We ran r2SCAN+rVV10 on Hg2ZnSe3 [Cc] (anion: Se) and found that its energy change on hydrolysis to give H2Se is 0.48 eV per H₂O. We ran r2SCAN+rVV10 on Al2GeSe [I-42d] (anion: Se) and found that its energy change on hydrolysis to give H2Se is -1.13 eV per H₂O.